Computed values

## hexagonal TiPdGe (No. 189), antimony-for-palladium substitution (SbPd), 11.1% Sb-doped
r2SCAN results
density of states within about 0.4 eV of the Fermi level: 0.649 states/eV per atom

## trigonal Sc<sub>3</sub>Ga<sub>2</sub>Al<sub>3</sub>N<sub>8</sub> (No. 156), iron-for-gallium substitution (FeGa) (site 2 of 2), 1/6 substitution
DD-r2SCANH results
calculated widest gap near the Fermi level: 3.742 eV
calculated gap between filled and empty levels: 3.742 eV
net spin moment of the cell: 5 μB
largest spin moment on one atom: 3.967 μB

## trigonal RaPbTeO<sub>6</sub> (No. 149)
HSE06 results
lattice constant a: 5.491 Å
lattice constant c: 5.909 Å
density: 7.068 g/cm³
mean distance to the nearest neighbour: 2.054 Å
shortest distance between two atoms: 1.933 Å

## monoclinic AcHO<sub>2</sub> (No. 4), (100) face, slab thickness = 8.5 Å
HSE06 results
surface energy: 0.47 J/m2

## hexagonal FePt<sub>2</sub> (No. 189)
PBEsol results
density of states within about 0.2 eV of the Fermi level: 0.762 states/eV per atom
spin polarisation near the Fermi level: -38.21 %
largest spin moment on one atom: 3.090 μB

## monoclinic Hf<sub>2</sub>Ti<sub>2</sub>S<sub>5</sub>Se<sub>3</sub> (No. 6), neutral sulfur-site vacancy (VS) (site 4 of 5), 24-atom supercell, elemental reference states
HSE06+D3(BJ) results
remark: doubtful: it includes the strain energy of another functional's geometry
formation energy: 4.53 eV

## tetragonal Hf<sub>4</sub>IrAu (No. 123), indium-for-gold substitution (InAu), 25% In-doped
PBEsol results
density of states within about 0.4 eV of the Fermi level: 0.606 states/eV per atom

## rutile VO<sub>2</sub> (No. 136), (101) face, slab thickness = 4.8 Å
PBEsol results
magnetic moment: 0.33 μB/atom

## hexagonal CoGa<sub>2</sub>Al<sub>6</sub> (No. 189)
PET-OMat-S (machine-learned potential) results
remark: without LO-TO splitting
highest zone-center phonon: 312 cm-1

## rhombohedral KScSe<sub>2</sub> (No. 160), (11-20) face, slab thickness = 9.8 Å
PBEsol results
surface energy: 0.55 J/m2

## Na3CrO4 (I-42m), (100) surface, 10.0 Å film
HSE06 results
remark: doubtful: it includes the strain energy of another functional's geometry
surface energy: 0.69 J/m2

## MgHf<sub>2</sub>Ni<sub>2</sub>, (100)-oriented film, thickness t ≈ 7 Å (ordered-cell indices)
rev-vdW-DF2 results
density of states within about 0.2 eV of the Fermi level: 0.808 states/eV per atom

## monoclinic MgPd<sub>2</sub>Ag<sub>6</sub> (No. 12)
PBEsol results
lowest optical phonon at the zone centre (negative if imaginary): 99.04 cm⁻¹

## tetragonal KAuGa<sub>2</sub>Te<sub>4</sub> (No. 82)
r2SCAN results
volume: 33.1 Å³/atom

## cubic PdSn<sub>2</sub> (No. 225), neutral oxygen at an interstitial site (O<sub>i</sub>), Pd-rich limit, 24-atom supercell
r2SCAN+rVV10 results
formation energy: -0.51 eV

## orthorhombic Nb<sub>11</sub>W (No. 71)
r2SCAN results
lattice constant a: 4.643 Å
lattice constant b: 9.302 Å
lattice constant c: 9.898 Å
density: 9.368 g/cm³
mean distance to the nearest neighbour: 2.821 Å
shortest distance between two atoms: 2.805 Å